DFT results

When IrCoNiSi6(100) (I4mm, no. 107) (7.7 Å film) is calculated with PBE (remark: doubtful: it includes the strain energy of another functional's geometry), the surface energy σ is 1.4 J/m2. When C49 HfSi2(001) (Cmcm, no. 63) (9.1 Å film) is calculated with PBE, the average nearest-neighbor distance is 2.535 Å, the height difference between the highest and lowest nuclei in the film is 7.593 Å and the closest atom–atom distance is 2.376 Å. When Al5P3N2(11-20) (R3m, no. 160) (5.4 Å film) is calculated with PBE, the calculated smallest direct gap is 0.729 eV. We ran revPBE on YTiGe(100) (P4/nmm, no. 129) (8.0 Å film) (remark: doubtful: it includes the strain energy of another functional's geometry) and found that its surface energy σ is 1.5 J/m2. We ran rev-vdW-DF2 on SnGe3S4 (Pm, no. 6) and found that its lattice constant a is 4.287 Å, its b is 3.767 Å, its length of lattice vector c is 10.76 Å, its D_calc is 4.443 g/cm³, its average nearest-neighbor distance is 2.483 Å and its average bond length from S to its 3 closest atoms is 2.523 Å. When ZnGeN2(11-20) (R3m, no. 160) (8.1 Å film) is calculated with PBE, the ionization potential is 5.5 eV. When zinc-blende FeN(110) (F-43m, no. 216) (7.4 Å film) is calculated with RPBE (remark: doubtful: it includes the strain energy of another functional's geometry), the surface energy σ is 1.2 J/m2. We ran MACE-MPA-0 (machine-learned potential) on MgCd2Zn3O6 (P31m, no. 157) and found that its heat of formation is -1.6 eV atom⁻¹. We ran PW91 on rhombohedral GeTe(11-20) (8.3 Å film) (remark: doubtful: it includes the strain energy of another functional's geometry) and found that its surface energy σ is 0.2 J/m2. When ZrTa (Cmmm, no. 65) is calculated with PBE, the calculated VBM–CBM gap is 0.0 eV. We ran PBE on Ta substituting for Nb in Nb2MoN3 (P-6m2) (1 in 8) and found that its near-Fermi-level density of states (DOS, window half-width ≈ 0.4 eV) is 0.312 states/eV per atom. When Sb2SeTe2 (P1, no. 1) is calculated with PBE+D3(BJ), the lattice constant a is 4.189 Å, the b is 7.255 Å and the length of lattice vector c is 10.11 Å. We ran revPBE on a Vac_Hf^0 center (14-fold site) in Hf3ZnN (Cmcm, no. 63) (30-atom cell, from the pure elements) (remark: doubtful: it includes the strain energy of another functional's geometry) and found that its formation enthalpy is 3.3 eV. When Ta2NbN3 (P-6, no. 174) is calculated with PBE, the elastic constant C33 is 632.8 GPa and the elastic constant C44 is 179.4 GPa. We ran r2SCAN on a Sb_As^0 center (site 2 of 3) in In2Ga2As3Sb (P1, no. 1) (32-atom cell, from the pure elements) (remark: doubtful: it includes the strain energy of another functional's geometry) and found that its formation enthalpy is 0.3 eV. We ran PBE+D3(BJ) on a sheet of HfZrTiSe6 (P312) (1 layer) and found that its ionization potential is 5.3 eV. When B3PN2 (Cmc21, no. 36) is calculated with r²SCAN+D4, the V/N is 8 Å3/atom. When rock-salt BaS (Fm-3m) is calculated with optB88-vdW, the m_e* is 0.41 m0. When a Cd_Al center (next to 1 Al and 3 S) in a sheet of Al2SeS (7.14% Cd) is calculated with PBEsol (remark: doubtful), the ionization potential is 5.9 eV. When Cu2TlTe2 (I4/mmm, no. 139) is calculated with r2SCAN, the near-Fermi-level density of states (DOS, window half-width ≈ 0.4 eV) is 0.365 states/eV per atom. We ran HSE06@PBE on Ga2Al3Sb5(010) (Cm, no. 8) (4.4 Å film) and found that its CBM depth below vacuum is 3.6 eV. We ran optB86b-vdW on fcc Pd(111) (6.7 Å film) and found that its near-Fermi-level density of states (DOS, window half-width ≈ 0.2 eV) is 2.421 states/eV per atom. When Sr2MgWO6(100) (I4/m, no. 87) (11.0 Å film) is calculated with r2SCAN, the surface energy σ is 1.5 J/m2. We ran SevenNet-l3i5 (machine-learned potential) on InAlPSb(11-20) (R3m, no. 160) (4.2 Å film) and found that its surface energy σ is 0.3 J/m2.